crystal	case	method	remark	result
gallium zinc oxide (amorphous, 5 Ga per 1 Zn)	Ga atom (with a share of the trapped electrons; neighbours O at 1.78, 1.96 and 2.01 Å; nearest metal Ga at 2.38 Å; 3.2 Å from the defect) at interstitial H (charge -1; as a hydroxyl; nearest metals Ga at 2.4 Å, Ga at 2.5 Å, Ga at 2.9 Å, Ga at 3.0 Å and Ga at 3.2 Å)	LAK on r2SCAN geometries	such values missed their lab check; a learned potential made the glass; metals trap two of the electrons; includes a lasting rearrangement of the glass	⁷¹Ga quadrupolar coupling constant C_Q -42.4 MHz; EFG asymmetry parameter η 0.30
amorphous Ga2O3	Ga atom (bonded to 4 O; to 5 O without the defect; 3.98 Å from the defect) at an O vacancy (charge +2; the missing O was bonded to 3 Ga; nearest metals Ga at 2.4 Å, Ga at 2.5 Å, Ga at 2.7 Å, Ga at 3.1 Å and Ga at 3.7 Å)	DFT (r2SCAN)	such values missed their lab check; a learned potential made the glass; includes a lasting rearrangement of the glass	⁷¹Ga quadrupolar coupling constant C_Q 30.4 MHz; EFG asymmetry parameter η 0.26
gallium zinc oxide (amorphous, 1 Ga per 1 Zn)	Ga atom (bonded to 4 O; 3.37 Å from the defect) at interstitial H (charge -1; as H on metal; nearest metals Zn at 1.7 Å, Zn at 1.7 Å, Zn at 3.2 Å, Ga at 3.3 Å and Ga at 3.3 Å)	DFT (r2SCAN)	such values missed their lab check; a learned potential made the glass; usually not the lowest form at this charge	⁷¹Ga quadrupolar coupling constant C_Q 16.9 MHz; EFG asymmetry parameter η 0.43
amorphous In-Ga-Zn-O (In:Ga:Zn = 1:2:1)	Ga atom (with a share of the trapped electrons; neighbours O at 1.95, 2.01 and 2.14 Å; nearest metal Zn at 2.51 Å; 1.68 Å from the defect) at an O vacancy (charge 0; the missing O was bonded to 1 In, 1 Ga and 1 Zn; nearest metals Ga at 1.7 Å, Zn at 1.7 Å, In at 2.9 Å, Ga at 3.1 Å and Ga at 3.2 Å)	DFT (r2SCAN)	such values missed their lab check; a learned potential made the glass; includes a lasting rearrangement of the glass	⁷¹Ga quadrupolar coupling constant C_Q -33.6 MHz; EFG asymmetry parameter η 0.73
indium gallium oxide (amorphous, 1 In per 1 Ga)	Ga atom (neighbours O at 1.81, 1.89 and 1.91 Å; H at 1.61 Å; nearest metal In at 2.97 Å; 1.61 Å from the defect) at an O vacancy holding one H (charge -1; as H on metal; the missing O was bonded to 3 In and 1 Ga; nearest metals Ga at 1.9 Å, In at 2.4 Å, In at 2.6 Å, In at 2.7 Å and In at 3.1 Å)	LAK on r2SCAN geometries	such values missed their lab check; a learned potential made the glass; it may ionize in a larger cell; metals trap two of the electrons, and in HSE06 such forms are almost never as stable as charge +1; includes a lasting rearrangement of the glass	⁷¹Ga quadrupolar coupling constant C_Q 31.0 MHz; EFG asymmetry parameter η 0.73
amorphous form of InGaZnO₄	Ga atom (bonded to 4 O; 3.90 Å from the defect) at an O vacancy holding one H (charge -1; as H on metal; the missing O was bonded to 2 Ga and 1 Zn; nearest metals Ga at 1.5 Å, Ga at 1.5 Å, Zn at 2.0 Å, Zn at 3.8 Å and In at 3.8 Å)	LAK on r2SCAN geometries	such values missed their lab check; a learned potential made the glass; metals trap two of the electrons, and in HSE06 such forms are almost never as stable as charge +1	⁷¹Ga quadrupolar coupling constant C_Q -8.2 MHz
amorphous In-Ga-Zn-O (In:Ga:Zn = 1:4:1)	Ga atom (bonded to 5 O; 3.58 Å from the defect) at an O vacancy holding one H (charge -1; as H on metal; the missing O was bonded to 1 In, 2 Ga and 1 Zn; nearest metals Zn at 2.1 Å, In at 2.2 Å, Ga at 2.2 Å, Ga at 2.8 Å and Zn at 3.1 Å)	HSE06 on r2SCAN geometries	such values missed their lab check; a learned potential made the glass; it may ionize in a larger cell; metals trap two of the electrons, and in HSE06 such forms are almost never as stable as charge +1	⁷¹Ga quadrupolar coupling constant C_Q -11.7 MHz
indium gallium oxide (amorphous, 2 In per 1 Ga)	Ga atom (bonded to 4 O; to 5 O without the defect; 2.42 Å from the defect) at interstitial H (charge -1; as a hydroxyl; nearest metals Ga at 2.4 Å, In at 2.5 Å, In at 2.7 Å, In at 2.7 Å and In at 2.8 Å)	LAK on r2SCAN geometries	such values missed their lab check; a learned potential made the glass; metals trap two of the electrons, and in HSE06 such forms are almost never as stable as charge +1	⁷¹Ga quadrupolar coupling constant C_Q 21.3 MHz
gallium zinc oxide (amorphous, 2 Ga per 1 Zn)	Ga atom (bonded to 4 O; 2.67 Å from the defect) at an O vacancy (charge +2; the missing O was bonded to 3 Ga; nearest metals Ga at 2.3 Å, Ga at 2.4 Å, Ga at 2.7 Å, Zn at 2.9 Å and Ga at 3.1 Å)	DFT (r2SCAN)	such values missed their lab check; a learned potential made the glass; includes a lasting rearrangement of the glass	⁷¹Ga quadrupolar coupling constant C_Q -20.6 MHz; EFG asymmetry parameter η 0.56
amorphous In-Ga-Zn-O (In:Ga:Zn = 2:1:3)	Ga atom (bonded to 5 O; 2.91 Å from the defect) at an O vacancy (charge 0; the missing O was bonded to 2 In and 1 Zn; nearest metals Zn at 1.3 Å, In at 2.1 Å, In at 2.2 Å, Ga at 2.9 Å and Ga at 3.0 Å)	DFT (r2SCAN)	such values missed their lab check; a learned potential made the glass	⁷¹Ga quadrupolar coupling constant C_Q 9.4 MHz; EFG asymmetry parameter η 0.31
indium gallium oxide (amorphous, 1 In per 2 Ga)	Ga atom (bonded to 4 O; 3.83 Å from the defect) at an O vacancy (charge 0; the missing O was bonded to 1 In and 2 Ga; nearest metals In at 1.6 Å, Ga at 1.7 Å, Ga at 2.4 Å, Ga at 3.2 Å and Ga at 3.7 Å)	LAK on r2SCAN geometries	such values missed their lab check; a learned potential made the glass	⁷¹Ga quadrupolar coupling constant C_Q -10.2 MHz
amorphous In-Ga-Zn-O (In:Ga:Zn = 2:3:1)	Ga atom (bonded to 4 O and 1 H; to 4 O without the defect; 1.69 Å from the defect) at interstitial H (charge -1; as H on metal; nearest metals Zn at 1.6 Å, Ga at 1.7 Å, Ga at 3.2 Å, Ga at 3.5 Å and Zn at 3.6 Å)	DFT (r2SCAN)	such values missed their lab check; a learned potential made the glass; usually not the lowest form at this charge	⁷¹Ga quadrupolar coupling constant C_Q 16.8 MHz; EFG asymmetry parameter η 0.26
amorphous In-Ga oxide (In:Ga = 3:1)	Ga atom (bonded to 4 O; 3.72 Å from the defect) at an O vacancy holding one H (charge +1; as H on metal; the missing O was bonded to 3 In and 1 Ga; nearest metals In at 2.0 Å, In at 2.1 Å, Ga at 2.1 Å, In at 2.7 Å and Ga at 3.7 Å)	DFT (r2SCAN)	such values missed their lab check; a learned potential made the glass; the sign means little, as η is near 1	⁷¹Ga quadrupolar coupling constant C_Q 22.8 MHz; EFG asymmetry parameter η 0.94
amorphous Ga-Zn oxide (Ga:Zn = 1:2)	Ga atom (bonded to 5 O; 2.47 Å from the defect) at interstitial H (charge +1; as a hydroxyl; nearest metals Ga at 2.5 Å, Zn at 2.6 Å, Zn at 2.7 Å, Ga at 2.8 Å and Zn at 3.0 Å)	LAK on r2SCAN geometries	such values missed their lab check; a learned potential made the glass; includes a lasting rearrangement of the glass; the sign means little, as η is near 1	⁷¹Ga quadrupolar coupling constant C_Q -10.6 MHz
amorphous In-Ga-Zn-O (In:Ga:Zn = 1:3:6)	Ga atom (neighbours O at 1.82, 1.83 and 1.88 Å; H at 1.61 Å; nearest metal Zn at 2.91 Å; 1.61 Å from the defect) at an O vacancy holding two H (charge 0; as two H on metals; the missing O was bonded to 1 Ga and 3 Zn; nearest metals Ga at 1.6 Å, Zn at 2.1 Å, Zn at 2.2 Å, Zn at 2.7 Å and Zn at 3.4 Å)	HSE06 on r2SCAN geometries	such values missed their lab check; a learned potential made the glass	⁷¹Ga quadrupolar coupling constant C_Q 8.6 MHz; EFG asymmetry parameter η 0.22
amorphous In-Ga-Zn-O (In:Ga:Zn = 1:1:2)	Ga atom (bonded to 4 O at 1.82 to 1.86 Å) (the highest in coupling of 3 such), melt-quench model no. 7, without defects	LAK on r2SCAN geometries	such values missed their lab check; a learned potential made the glass	⁷¹Ga quadrupolar coupling constant C_Q 20.5 MHz